{"formula": "magnesium mercury cadmium selenide Mg2HgCdSe4", "sg": "I-42m", "xc": "DD-RSH-CAM with spin-orbit coupling", "calculated excess of the least direct gap over the band gap by DD-RSH-CAM [eV]": 0.00}